| Compound | Space group | Case | Functional | Average nearest-neighbor outward relaxation at the defect site [angstrom] | Maximum change in position of a host atom [angstrom] |
|---|---|---|---|---|---|
| PdAl₃ | Pnma | neutral Al vacancy (site 2 of 2), supercell of 32 atoms | r²SCAN | -0.057 | 0.205 |
| Li₂SrAsH | Cmcm | neutral H vacancy, supercell of 40 atoms | r²SCAN | 0.026 | 0.072 |
| LiVF₄ | Cmmm | neutral vanadium vacancy, supercell of 24 atoms | PBEsol | 0.252 | 0.396 |
| ordered In₀.₇₅Al₀.₂₅Sb | C2 | neutral Al vacancy, supercell of 48 atoms | r²SCAN | -0.262 | 0.337 |